Calculated properties

- C10H4F2I2N2 (C2/c): r²SCAN+rVV10 electric field gradient V_zz at N -8.15 ×10²¹ V/m², η of the EFG at N 0.07, magnitude of e²qQ/h at the N site 4.03 MHz, highest pure quadrupole resonance frequency of nitrogen 3.09 MHz, electric field gradient V_zz at I 119 ×10²¹ V/m², η of the EFG at I 0.14
- tetragonal Ag2GePdSe4 (#82): r²SCAN+rVV10 (remark: elastically unstable) calculated density 6.05 g/cm³
- monoclinic GeNi2Zr2 (#15): r2SCAN ε_1 at 633 nm -2.6, ε_2 at 633 nm 18
- monoclinic C13H17BrClNO2 (#4): r²SCAN+rVV10 Bader volume averaged over C sites 8.1 Å3, Bader volume averaged over H sites 6.4 Å3, Bader volume averaged over O sites 13.3 Å3, Bader volume averaged over N sites 22.2 Å3, Bader volume averaged over Br sites 38.7 Å3, Bader volume averaged over Cl sites 29.5 Å3
- CoRu5Al6 (Immm): r2SCAN atomic volume 13.0 Å^3/atom
- monoclinic Li4MnO6Pd (#5): r²SCAN+U effective density of states in the valence band at 300 K 1.2e+20 per cm³, energy separation to the next valence band of the same spin 0.23 eV, depth of the opposite-spin valence-band top below the VBM 0.04 eV
- triclinic Ag2BaGeSTe3 (#1): r²SCAN+rVV10 mean Bader charge on silver atoms 0.19 e, mean Bader charge on barium atoms 1.46 e, mean Bader charge on germanium atoms 0.70 e, mean Bader charge on tellurium atoms -0.54 e, mean Bader charge on sulfur atoms -0.91 e
- trigonal As4Ca3Pd2Rh2 (#164): r2SCAN electron occupation of the 4p subshell per arsenic atom 4.0, As 4p-band center vs. E_F (occupied states) -3.35 eV